Formula	Space group	System	Method	Quadrupole coupling constant e²qQ/h of ⁷⁵As [MHz]	N↑ − N↓ in the atom's Voronoi cell [electrons]
zinc-blende GaAs	F-43m	B on Ga's site next to a vacancy of Ga, charge -1, spin 1, about Cs symmetry, nucleus: As with 1 B at 2.12 Å and 2 Ga at 2.50 Å, with the most spin	r2SCAN on HSE06 geometries	31.7	0.365